When tantalum niobium titanium sulfide (Ta2NbTiS8) (space group #25) is calculated with rVV10, the atomic volume is 20.1 Å3/atom.
We ran LAK on MgIn2GeN4 (space group #121) and found that its atomic volume is 14.0 Å3/atom.
When AlBN2 (space group #26) is calculated with WC, the atomic volume is 8.1 Å3/atom.
We ran r²SCAN+D3(BJ)+SOC on NbSn3S2Se6 (space group #156) and found that its atomic volume is 23.9 Å3/atom.